At the r2SCAN level, a substitutional As impurity at the Zn site in ZnO (zinc oxide) (charge +3, atom: Zn with 4 O at 1.92 to 2.24 Å, 3.4 Å from the defect) shows a ground-state Bader charge of Zn of 1.28 e and a Bader charge difference Δq of Zn (defective minus pristine crystal) of 0.01 e.
At the r2SCAN on r2SCAN+rVV10 geometries level, a surface Zn atom (bonded to 3 O, and to Cl of the adsorbate; 1.6 Å below the adsorbate-free surface's top heavy atom) beside intact adsorbed AlMe2Cl on bare a-InGaZnO$_{4}$ (adsorption density 0.86 nm⁻²) (remark: one small patch, and a learned potential made the glass; at best metastable, as a reacted form is lower) shows a Bader charge on Zn in the ground state of 1.28 e and a Bader charge on Zn in the core-hole state, including the charge of the hole of 1.86 e.